{"formula": "Mo(110) (clean surface)", "case": "reaction Hthd → thd* + H* (by O-H scission; Hthd = 2,2,6,6-tetramethyl-3,5-heptanedione (enol)), 10 Pa gas pressure, 1.54 nm² cell", "xc": "transition-state theory on r²SCAN+rVV10", "remark": "this method missed its lab check on sticking probabilities", "Arrhenius parameter Ea for the rate constant from the adsorbed state at 250 °C [eV]": 0.45, "log10 of the attempt frequency for reaction from the adsorbed state in s⁻¹ at 250 °C": 13.2, "log10 of the first-order rate constant for reaction of the adsorbed species, in s⁻¹, at 250 °C": 8.9, "common logarithm of the rate coefficient for the reverse process (per second) at 250 °C": -6.2, "log10 of the probability of reaction per gas-surface collision at 250 °C": 0.0}
{"formula": "amorphous Si₂N₂O surface terminated with 1.7 NH₂, 3.4 OH and 3.4 NH groups per nm²", "case": "reaction O-[C3H9Si]* + HfCl4 → O-HfCl3* + [C3H9Si]Cl at a full inhibitor layer of (dimethylamino)trimethylsilane (bound by SiMe3(NMe2) + H* → SiC3H9* + C2H7N; 2.5 per nm²), 10 Pa gas pressure, 1.18 nm² cell", "xc": "transition-state theory on ωB97M-V//r²SCAN+rVV10", "remark": "not checked against measurements; its edge-sharing tetrahedra may be unusually reactive; one patch of a glass that a learned potential made; the slab has a lower form; with estimated vibrations", "Arrhenius parameter Ea for the rate constant from the adsorbed state at 250 °C [eV]": 1.96, "log10 of the first-order rate constant for reaction of the adsorbed species, in s⁻¹, at 250 °C": -5.8, "common logarithm of the rate coefficient for the reverse process (per second) at 250 °C": 3.0, "log10 of the probability of reaction per gas-surface collision at 250 °C": -17.1}
{"formula": "Si(100)-p(2×2) (bare surface, buckled dimers)", "case": "reaction SiH4 → SiH3* + H*, 10 Pa gas pressure, 1.18 nm² cell", "xc": "transition-state theory on r²SCAN+rVV10", "remark": "this method missed its lab check on sticking probabilities; a lower path may exist", "Arrhenius parameter Ea for the rate constant from the adsorbed state at 250 °C [eV]": 0.23, "log10 of the attempt frequency for reaction from the adsorbed state in s⁻¹ at 250 °C": 12.2, "log10 of the first-order rate constant for reaction of the adsorbed species, in s⁻¹, at 250 °C": 10.0, "common logarithm of the rate coefficient for the reverse process (per second) at 250 °C": -6.9, "log10 of the probability of reaction per gas-surface collision at 250 °C": -1.6}
{"formula": "amorphous Si₃N₄, surface groups: 4.3 NH₂/nm² + 4.3 NH/nm²", "case": "reaction Ru(tmm)(CO)3 → Ru(tmm)(CO)2* + CO (Ru(tmm)(CO)3 = tricarbonyl(trimethylenemethane)ruthenium) at a full inhibitor layer of benzotriazole (bound by benzotriazole + NH2* → C6H4N3* + NH3; 3.4 per nm²), less one molecule per cell,, 10 Pa gas pressure, 1.16 nm² cell", "xc": "transition-state theory on optB88-vdW//r²SCAN+rVV10", "remark": "not checked against measurements; an unconfirmed saddle; its edge-sharing tetrahedra may be unusually reactive; one patch of a glass that a learned potential made; the slab has a lower form; with estimated vibrations", "Arrhenius parameter Ea for the rate constant from the adsorbed state at 250 °C [eV]": 1.72, "log10 of the first-order rate constant for reaction of the adsorbed species, in s⁻¹, at 250 °C": -3.1, "common logarithm of the rate coefficient for the reverse process (per second) at 250 °C": 6.9, "log10 of the probability of reaction per gas-surface collision at 250 °C": -12.7}
{"formula": "Cu2O(100) with 5.6 bridging OH per nm² (a model of copper's native oxide)", "case": "reaction O-H* + MoCl5 → O-MoCl4* + HCl at a full inhibitor layer of aniline (bound by aniline + OH* → C6H6N* + H2O; 4.2 per nm²), less one molecule per cell,, 1.43 nm² cell, gas at 10 Pa", "xc": "transition-state theory on optB88-vdW//r²SCAN+rVV10", "remark": "not checked against measurements; an unconfirmed saddle; the adsorbed precursor is ionized, so this holds only at about one per cell; with estimated vibrations", "Arrhenius parameter Ea for the rate constant from the adsorbed state at 400 °C [eV]": 1.17, "log10 of the first-order rate constant for reaction of the adsorbed species, in s⁻¹, at 400 °C": 2.9}
{"formula": "Si₀.₅Ge₀.₅(100)-(2×1):H (1 H per dimer atom)", "case": "reaction Ge-H* + SiH4 → Ge-SiH3* + H2, 10 Pa gas pressure, 1.22 nm² cell", "xc": "transition-state theory on optB88-vdW//r²SCAN+rVV10", "remark": "r2SCAN+rVV10 missed its lab check on sticking probabilities; one random arrangement of the alloy", "Arrhenius parameter Ea for the rate constant from the adsorbed state at 250 °C [eV]": 1.84, "log10 of the first-order rate constant for reaction of the adsorbed species, in s⁻¹, at 250 °C": -5.7, "common logarithm of the rate coefficient for the reverse process (per second) at 250 °C": -9.6, "log10 of the probability of reaction per gas-surface collision at 250 °C": -18.0}
{"formula": "amorphous Ta2O5 with 4.7 OH per nm²", "case": "reaction O-[C3H9Si]* + MoO2Cl2 → O-MoOCl2(O[C3H9Si])* at a full inhibitor layer of (dimethylamino)trimethylsilane (bound by SiMe3(NMe2) + H* → SiC3H9* + C2H7N; 3.9 per nm²), 1.27 nm² cell, gas at 10 Pa", "xc": "transition-state theory on HSE06-D3(BJ)//r²SCAN+rVV10", "remark": "not checked against measurements; one patch of a glass that a learned potential made; the slab has a lower form; with estimated vibrations", "Arrhenius parameter Ea for the rate constant from the adsorbed state at 400 °C [eV]": 2.26, "log10 of the first-order rate constant for reaction of the adsorbed species, in s⁻¹, at 400 °C": -6.1, "common logarithm of the rate coefficient for the reverse process (per second) at 400 °C": 1.5, "log10 of forward reaction events per site per second at 400 °C, disregarding the reverse reaction": -15.3}
{"formula": "amorphous SiO₂ surface with an OH density of 4.1 nm⁻²", "case": "reaction [C2H3O2]* + Mo(cht)(CO)3 → [C2H3O2]Mo(cht)(CO)2* + CO (Mo(cht)(CO)3 = tricarbonyl(cycloheptatriene)molybdenum) at a full inhibitor layer of acetic acid (bound by AcOH + OH* → C2H3O2* + H2O; 3.4 per nm²), 10 Pa gas pressure, 1.45 nm² cell", "xc": "transition-state theory on rev-vdW-DF2//r²SCAN+rVV10", "remark": "not checked against measurements; an unconfirmed saddle; one patch of a glass that a learned potential made; the slab has a lower form; with estimated vibrations", "Arrhenius parameter Ea for the rate constant from the adsorbed state at 250 °C [eV]": 1.51, "log10 of the first-order rate constant for reaction of the adsorbed species, in s⁻¹, at 250 °C": -1.4, "common logarithm of the rate coefficient for the reverse process (per second) at 250 °C": 8.4, "log10 of the probability of reaction per gas-surface collision at 250 °C": -14.3}
{"formula": "hydroxylated monoclinic ZrO₂(1̄11) with 4.5 bridging OH nm⁻²", "case": "reaction C3H9OSi* + H2 → C3H10OSi + H* at a full inhibitor layer of (dimethylamino)trimethylsilane (bound by SiMe3(NMe2) + H* → SiC3H9* + C2H7N; 3.0 per nm²), 10 Pa gas pressure, 1.33 nm² cell", "xc": "transition-state theory on r²SCAN+rVV10", "remark": "this method missed its lab check on layers' densities and losses; a higher saddle may lie on the way; a lower path may exist", "Arrhenius parameter Ea for the rate constant from the adsorbed state at 250 °C [eV]": 1.09, "log10 of the attempt frequency for reaction from the adsorbed state in s⁻¹ at 250 °C": 8.7, "log10 of the first-order rate constant for reaction of the adsorbed species, in s⁻¹, at 250 °C": -1.9, "common logarithm of the rate coefficient for the reverse process (per second) at 250 °C": 12.0, "log10 of the probability of reaction per gas-surface collision at 250 °C": -17.0}
{"formula": "amorphous HfO₂ surface with an OH density of 6.7 nm⁻²", "case": "reaction toluidine → toluidine* (which only swaps a proton with the surface; toluidine = p-toluidine), 10 Pa gas pressure, 1.19 nm² cell", "xc": "transition-state theory on HSE06-D3(BJ)//r²SCAN+rVV10", "remark": "r2SCAN+rVV10 missed its lab check on sticking probabilities; one patch of a glass that a learned potential made; the step only swaps a proton, and leaves the molecule whole", "Arrhenius parameter Ea for the rate constant from the adsorbed state at 250 °C [eV]": 1.17, "log10 of the first-order rate constant for reaction of the adsorbed species, in s⁻¹, at 250 °C": 1.9, "log10 of forward reaction events per site per second at 250 °C, disregarding the reverse reaction": 1.8}
{"formula": "W(110) (clean surface)", "case": "reaction Ru(tmm)(CO)3 → C7H5O3Ru* + H* (by C-H scission; Ru(tmm)(CO)3 = tricarbonyl(trimethylenemethane)ruthenium) at a full inhibitor layer of acetylacetone (enol) (bound by Hacac → C5H7O2* + ½ H2; 2.7 per nm²), less one molecule per cell,, 10 Pa gas pressure, 1.48 nm² cell", "xc": "transition-state theory on r²SCAN+rVV10", "remark": "not checked against measurements; with estimated vibrations", "Arrhenius parameter Ea for the rate constant from the adsorbed state at 250 °C [eV]": 0.33, "log10 of the attempt frequency for reaction from the adsorbed state in s⁻¹ at 250 °C": 13.1, "log10 of the first-order rate constant for reaction of the adsorbed species, in s⁻¹, at 250 °C": 9.9, "common logarithm of the rate coefficient for the reverse process (per second) at 250 °C": 7.4, "log10 of the probability of reaction per gas-surface collision at 250 °C": 0.0}
{"formula": "Cu(111) (clean surface)", "case": "reaction [C6H13S]* + Ru(tmm)(CO)3 → [C6H13S]Ru(tmm)(CO)2* + CO (Ru(tmm)(CO)3 = tricarbonyl(trimethylenemethane)ruthenium) at a full inhibitor layer of hexanethiol (bound by HexSH → C6H13S* + ½ H2; 6.1 per nm²), less one molecule per cell,, 10 Pa gas pressure, 1.48 nm² cell", "xc": "transition-state theory on r²SCAN+rVV10", "remark": "not checked against measurements; a structure isn't fully relaxed; from a constrained structure, not a true saddle; with estimated vibrations", "Arrhenius parameter Ea for the rate constant from the adsorbed state at 250 °C [eV]": 3.26, "log10 of the attempt frequency for reaction from the adsorbed state in s⁻¹ at 250 °C": 13.0, "log10 of the first-order rate constant for reaction of the adsorbed species, in s⁻¹, at 250 °C": -18.3, "log10 of the probability of reaction per gas-surface collision at 250 °C": -31.6}